DFT results

| formula | space group | theory | remark | E_f [eV per atom] |
|---|---|---|---|---|
| Al3Pd2Y | P6/mmm | r2SCAN-L | - | -0.85 |
| CoFeSi | P6_3/mmc | DFT (r2SCAN) | - | -0.27 |
| Sn4AgAu | Imma | r2SCAN-L | doubtful: it includes the strain energy of another functional's geometry | 0.06 |
| ScTlRb2Cl6 | P4/mmm | rSCAN | doubtful: it includes the strain energy of another functional's geometry | -1.93 |
| PbSi3CGe3 | P3m1 | SCAN+rVV10 | - | 0.33 |
| GaCuP2Se6 | P-31c | rev-vdW-DF2 | - | -0.17 |
| PtVHf2 | P4/mmm | DFT (r2SCAN) | - | -0.54 |
| V4GaPb | P4/mmm | DFT (LDA) | - | -0.01 |
| ScRbTe2 | R-3m | hybrid DFT (HSE06) | - | -1.45 |
| Sn2Zr5C3 | R-3m | vdW-DF3-opt1 | doubtful: it includes the strain energy of another functional's geometry | -0.94 |
| C6H5BrN2 | P-1 | r2SCAN+D3(BJ) | - | -0.06 |
| Ti2WAl2 | C2/m | DFT (PBEsol) | - | -0.25 |